crystal  symmetry  system  functional  remark  defect formation enthalpy with the Fermi energy at midgap [eV]
diamond-cubic Ge  Fd-3m  S on Ge's site, in the growth that favours it most  r2SCAN with HSE06 band edges  further charges may be stable  2.14
Na3SbO3  I-43m  antimony-on-sodium antisite, in the growth regime where the defect forms most readily  r2SCAN with HSE06 band edges  -  2.28
Sr2MgH6  P-3m1  vacancy on the hydrogen sublattice, in equilibrium with the host's decomposition products  r2SCAN with HSE06 band edges  -  0.08
Cu2Al2SeS3  C2  F on Se's site, in the growth that favours it most  r2SCAN with HSE06 band edges  -  2.10